Task: estimate the PBEsol result for Si: silicon with 1 C, 1 N and 2 H added, and 1 Si removed, in charge state −1, structure ffc6dd.
Answer: E − E_initial -1.33 eV